Computed values

Calculations on triclinic HfSn3F12 in No. 2 with r²SCAN yield a ρ_calc of 4.84 g/cm^3, a decomposition energy ΔEd (compound minus competing phases) of 35 meV atom⁻¹ and a cohesive energy of 4.68 eV/atom.